Simulation summary

Crystal; Case; Theory; Remark; Result
pristine Ru(0001); "reaction HfCp(NMe2)3 → Hf(C5H5)(NMe2)2* + NMe2* (HfCp(NMe2)3 = (cyclopentadienyl)tris(dimethylamido)hafnium) at a full inhibitor layer of pyridine (bound by pyridine → pyridine*; 2.5 per nm²), 1.57 nm² cell"; optB88-vdW//r2SCAN+rVV10; "not checked against measurements; the inhibitors move aside, over an unknown barrier"; "ΔETS (vs. separated reactants) 0.55 eV; activation energy from the adsorbed state 1.63 eV; ΔETS = ETS(with inhibitor) − ETS(without inhibitor), best site on each surface 2.26 eV; reaction energy to the adsorbed products, relative to the separated reactants -0.29 eV"
Si(100)-(2×1), with one H on each dimer atom; "reaction Si-H* + MoCl5 → Si-MoCl4* + HCl at a full inhibitor layer of butylphosphonic acid (bound by BuPO3H2 + H* → PC4H10O3* + H2; 5.1 per nm²), less one molecule per cell,, 1.18 nm² cell"; r2SCAN+rVV10; "not checked against measurements; a higher saddle may lie on the way; an unconfirmed saddle"; "ΔETS (vs. separated reactants) 2.25 eV; activation energy from the adsorbed state 2.93 eV; ΔETS = ETS(with inhibitor) − ETS(without inhibitor), best site on each surface 2.23 eV"
pristine W(110); reaction Si(OH)(OtBu)3 → Si(OtBu)3* + OH* (Si(OH)(OtBu)3 = tris(tert-butoxy)(hydroxy)silane), 1.13 nm² cell; RPBE//r2SCAN+rVV10; "r2SCAN+rVV10 missed its lab check on barriers; crowded by its periodic images; the saddle may be that of another motion"; "ΔETS (vs. separated reactants) 1.56 eV; max ΔE‡ from a minimum on the path 0.14 eV"
pristine Cu(111); "reaction Hf(OtBu)4 → Hf(OtBu)3* + OtBu* (Hf(OtBu)4 = tetrakis(tert-butoxo)hafnium) at a full inhibitor layer of butanethiol (bound by BuSH → C4H9S* + ½ H2; 6.1 per nm²), less one molecule per cell,, 1.48 nm² cell"; r2SCAN+rVV10; "not checked against measurements; a surface atom is drawn up, over an unknown barrier; from a constrained structure, not a true saddle"; "ΔETS (vs. separated reactants) 3.97 eV; activation energy from the adsorbed state 4.85 eV; ΔETS = ETS(with inhibitor) − ETS(without inhibitor), best site on each surface 5.00 eV"
amorphous SiO2 with 4.1 OH per nm²; "reaction Ru(chd)(CO)3 → Ru(chd)(CO)2* + CO (Ru(chd)(CO)3 = tricarbonyl(1,3-cyclohexadiene)ruthenium) at a full inhibitor layer of (dimethylamino)trimethylsilane (bound by SiMe3(NMe2) + H* → SiC3H9* + C2H7N; 2.8 per nm²), 1.45 nm² cell"; ωB97M-V//r2SCAN+rVV10; "not checked against measurements; from a constrained structure, not a true saddle; one patch of a glass that a learned potential made; the slab has a lower form"; "ΔETS (vs. separated reactants) 1.25 eV; activation energy from the adsorbed state 1.88 eV; ΔETS = ETS(with inhibitor) − ETS(without inhibitor), best site on each surface 0.65 eV"
β-Si3N4(0001) with mixed OH/NH termination (6.0 and 6.0 groups per nm², respectively); "reaction O-H* + Hf(NMe2)4 → O-Hf(NMe2)3* + HNMe2 (Hf(NMe2)4 = tetrakis(dimethylamido)hafnium) at a full inhibitor layer of bis(dimethylamino)dimethylsilane (bound by SiMe2(NMe2)2 + H* → SiC4H12N* + C2H7N; 2.0 per nm²), less one molecule per cell,, 1.50 nm² cell"; optB88-vdW//r2SCAN+rVV10; "not checked against measurements; an unconfirmed saddle; the slab has a lower form"; "ΔETS (vs. separated reactants) -1.42 eV; activation energy from the adsorbed state 0.02 eV; ΔETS = ETS(with inhibitor) − ETS(without inhibitor), best site on each surface -0.28 eV"
amorphous Al2O3 with 7.2 OH per nm²; "reaction [C2H3O2]* + MoCp2H2 → H* + [C2H3O2]MoH(C5H5)2* (MoCp2H2 = bis(cyclopentadienyl)dihydridomolybdenum) at a full inhibitor layer of acetic acid (bound by AcOH + OH* → C2H3O2* + H2O; 5.4 per nm²), less one molecule per cell,, 1.11 nm² cell"; HSE06-D3(BJ)//r2SCAN+rVV10; "not checked against measurements; from a constrained structure, not a true saddle; one patch of a glass that a learned potential made; the reference layer relaxed to a lower form; the slab has a lower form"; "ΔETS (vs. separated reactants) 1.30 eV; activation energy from the adsorbed state 2.15 eV"
amorphous HfO2 with 6.7 OH per nm²; "reaction O-H* + HfCp2Cl2 → O-Hf(C5H5)Cl2* + CpH (HfCp2Cl2 = dichlorobis(cyclopentadienyl)hafnium) at a full inhibitor layer of acetylacetone (enol) (bound by Hacac + OH* → C5H7O2* + H2O; 3.3 per nm²), 1.19 nm² cell"; HSE06-D3(BJ)//r2SCAN+rVV10; "not checked against measurements; from a constrained structure, not a true saddle; one patch of a glass that a learned potential made"; "ΔETS (vs. separated reactants) 3.22 eV; activation energy from the adsorbed state 4.03 eV; ΔETS = ETS(with inhibitor) − ETS(without inhibitor), best site on each surface 4.05 eV"